{"compound": "α-cristobalite SiO₂(101) with 4.9 Q³ silanols/nm²", "system": "O atom (in Cl3H2HfO3Zr; bonded to H and Zr; accepting an H bond from O) of the adsorbed product of the step Zr-O-H* + HfCl4 → Zr-O-HfCl3* + HCl (earlier: ZrCl4 binds at O-H and loses Cl as HCl, then H2O replaces the grafted group's Cl with OH, releasing HCl (three times)), surface coverage 0.61 nm⁻²", "method": "r²SCAN+rVV10", "remark": "the product may have lower forms", "bond length O-H [Å]": 0.96, "bond length O-Zr [Å]": 1.97, "hydrogen-bond length from H to its acceptor (accepted from O) [Å]": 1.89, "height above the adsorbate-free surface's top heavy atom [Å]": 1.7}
{"compound": "surface-hydroxylated m-HfO₂(1̄11) (2.3 OH_t and 2.3 OH_br per nm²)", "system": "surface O atom (bonded to H and Hf, and to Mo of the adsorbate; accepting an H bond from O; 0.1 Å above the adsorbate-free surface's top heavy atom) beside intact adsorbed MoO2Cl2, surface coverage 0.76 nm⁻²", "method": "r²SCAN+rVV10", "bond length O-H [Å]": 0.96, "bond length O-Hf [Å]": 2.12, "bond length O-Mo (to the adsorbate) [Å]": 2.28, "hydrogen-bond length from H to its acceptor (accepted from O) [Å]": 2.02}
{"compound": "hydroxyl-terminated α-Al₂O₃(0001) at a bridging OH coverage of 15.3 nm⁻²", "system": "surface O atom (bonded to H and Al, and to Si of the adsorbate; donating an H bond to O; 0.3 Å above the adsorbate-free surface's top heavy atom) beside intact adsorbed SiF4, surface coverage 0.73 nm⁻²", "method": "r²SCAN+rVV10", "remark": "a bond of the surface opens", "bond length O-H [Å]": 1.01, "bond length O-Al [Å]": 1.98, "bond length O-Si (to the adsorbate) [Å]": 1.72, "hydrogen-bond length from H to its acceptor (donated to O) [Å]": 1.69}